rev-vdW-DF2 run on HCOO on CH₃-precovered Ru(0001) (5.9 CH₃/nm²), 1.02 nm² surface supercell finished: minimum adsorbate–surface O–Ru distance = 2.13 Å, length of the O–C bond in the adsorbed state = 1.27 Å, length of the C–H bond in the adsorbed state = 1.11 Å